BiInSe2Te, isolated sheet / DFT (PBE) (remark: doubtful) / ionization energy: 5.9 eV
Sb2Te3, isolated sheet / PBE+D4 / ionization energy: 4.9 eV
GeS2, sheet, +3% uniaxial strain in its plane, at right angles to a shortest lattice vector / r2SCAN meta-GGA / ionization energy: 6.0 eV
ScGe2SbS5, isolated sheet, +1.5% biaxial strain in its plane / SCAN (remark: doubtful) / ionization energy: 6.7 eV
BSb, isolated sheet, -1% biaxial strain in its plane / HSE06@PBE / ionization energy: 4.5 eV
GeBi2Te4, isolated sheet / DFT (PBEsol) (remark: doubtful) / ionization energy: 4.7 eV
Bi2Se2Te, isolated sheet / HSE06@PBE (remark: doubtful) / ionization energy: 6.2 eV
ordered In0.5Ga0.5Se, isolated sheet / r2SCAN meta-GGA (remark: doubtful) / ionization energy: 6.3 eV
ordered GaSe0.25S0.75, isolated sheet / r2SCAN meta-GGA (remark: doubtful) / ionization energy: 6.4 eV
ReNbS2Te2, sheet, +3.6% biaxial strain in its plane / DFT (PBEsol) (remark: doubtful) / ionization energy: 4.3 eV
tungsten sulfide WS2, isolated sheet / DFT (PBE) / ionization energy: 5.7 eV
HfZrN2Br2, isolated sheet, +6% uniaxial strain in its plane, at right angles to a shortest lattice vector, other dimensions held / r2SCAN meta-GGA (remark: doubtful) / ionization energy: 6.6 eV
In2Sb4Te9, isolated sheet / HSEsol / ionization energy: 5.2 eV
Ba3ICl5, isolated sheet, on the lattice of Pb3ICl5 / RPBE (remark: doubtful) / ionization energy: 7.2 eV
lead selenide PbSe, isolated sheet / LAK / ionization energy: 4.5 eV
tin oxide SnO, isolated sheet / RPBE / ionization energy: 5.2 eV